Cu [Fm$\bar{3}$m], interstitial hydrogen atom paired with a substitutional phosphorus atom on the copper site, 108-atom host supercell; RPBE on rescaled r2SCAN geometries (remark: not checked against measurements); E$_{bind}$ for the most energetically favourable geometry found (positive if bound): 0.005 eV
single Al adatom on freestanding single-layer h-BN with an N-centred tetravacancy (central N and its three neighbours removed); HSE06+rVV10 on r2SCAN+rVV10 geometries (remark: the same calculation in r2SCAN+rVV10 missed its lab check); E$_b$ at the lowest-energy site, relative to the free atom (positive = bound): 8.86 eV; most favourable site energy, adatom on the perfect sheet taken as zero: -8.54 eV